Calculations on VNi15Sn4 (space group P4/mmm, no. 123) with r2SCAN yield a cell volume per atom of 12.2 Å3/atom. Calculations on Ti5Co7 (space group P-3m1, no. 164) with r2SCAN yield a cell volume per atom of 12.8 Å3/atom. Calculations on KAg2Br3 (space group Pmmn, no. 59) with r2SCAN+rVV10 yield a cell volume per atom of 28.0 Å3/atom. Calculations on Zr3TeI7 (space group P3m1) with r2SCAN+rVV10 yield a cell volume per atom of 35.7 Å3/atom. With r2SCAN, we obtain for Sr2Sb2O5 (space group Pnma, no. 62) a cell volume per atom of 18.3 Å3/atom. With r2SCAN, we obtain for Fr2ThF6 (space group P-62m, no. 189) a cell volume per atom of 20.3 Å3/atom. With r2SCAN+rVV10, we obtain for AuBi (space group Fm-3m, no. 225) a cell volume per atom of 25.0 Å3/atom. Calculations on TiRh2Ir (space group P4/mmm, no. 123) with r2SCAN yield a cell volume per atom of 14.1 Å3/atom.